Pt-Cu compound Pt5Cu7 [C222, orthorhombic] by r2SCAN -> 450 nm reflectance 61 %, 550 nm reflectance 66 %, 633 nm reflectance 69 %, 650 nm reflectance 70 %
Rh-Au-Sn compound Rh2AuSn4 [R-3m, rhombohedral] by r2SCAN -> 450 nm reflectance 55 %, 550 nm reflectance 51 %, 633 nm reflectance 52 %, 650 nm reflectance 53 %
Zn11Sn [I41/amd] by r2SCAN -> 450 nm reflectance 84 %, 550 nm reflectance 84 %, 633 nm reflectance 83 %, 650 nm reflectance 83 %
Zr5Al2Te2 (zirconium aluminum telluride) [Cmce, orthorhombic] by r2SCAN -> 450 nm reflectance 42 %, 550 nm reflectance 46 %, 633 nm reflectance 49 %, 650 nm reflectance 49 %
Mg-Ag-In compound Mg6Ag5In [Immm, orthorhombic] by r2SCAN -> 450 nm reflectance 84 %, 550 nm reflectance 82 %, 633 nm reflectance 79 %, 650 nm reflectance 78 %
NH4Te2·NH3 [P1, triclinic] by r2SCAN+rVV10 -> 450 nm reflectance 26 %, 550 nm reflectance 21 %, 633 nm reflectance 15 %, 650 nm reflectance 14 %
Y-Pd-Ag compound Y2PdAg [P4/mmm, tetragonal] by r2SCAN -> 450 nm reflectance 31 %, 550 nm reflectance 46 %, 633 nm reflectance 49 %, 650 nm reflectance 49 %
Y2Co2NiB6 (yttrium cobalt nickel boride) [Cmmm, orthorhombic] by r2SCAN -> 450 nm reflectance 50 %, 550 nm reflectance 54 %, 633 nm reflectance 58 %, 650 nm reflectance 58 %
ScPdB4 [Pbam] by r2SCAN -> 450 nm reflectance 42 %, 550 nm reflectance 41 %, 633 nm reflectance 43 %, 650 nm reflectance 43 %
Y-Pd-Sn compound Y2Pd2Sn [C2/c, monoclinic] by r2SCAN -> 450 nm reflectance 38 %, 550 nm reflectance 54 %, 633 nm reflectance 59 %, 650 nm reflectance 59 %
Sc5HfN5 [C2/m] by r2SCAN -> 450 nm reflectance 15 %, 550 nm reflectance 32 %, 633 nm reflectance 40 %, 650 nm reflectance 41 %
Ca8RhAu2 [C2/m] by r2SCAN -> 450 nm reflectance 53 %, 550 nm reflectance 59 %, 633 nm reflectance 57 %, 650 nm reflectance 57 %
Sr2GaGe (strontium gallium germanide) [Amm2, orthorhombic] by r2SCAN -> 450 nm reflectance 45 %, 550 nm reflectance 42 %, 633 nm reflectance 46 %, 650 nm reflectance 45 %
Ca-La-Pt compound Ca3LaPt8 [P3m1, trigonal] by r2SCAN -> 450 nm reflectance 48 %, 550 nm reflectance 52 %, 633 nm reflectance 56 %, 650 nm reflectance 57 %
Ba-Ag-Au-Ga compound Ba2AgAu4Ga3 [P-4m2, tetragonal] by r2SCAN -> 450 nm reflectance 62 %, 550 nm reflectance 65 %, 633 nm reflectance 63 %, 650 nm reflectance 63 %
Mg3RuRh2Ga3 [P-62m] by r2SCAN -> 450 nm reflectance 56 %, 550 nm reflectance 54 %, 633 nm reflectance 56 %, 650 nm reflectance 56 %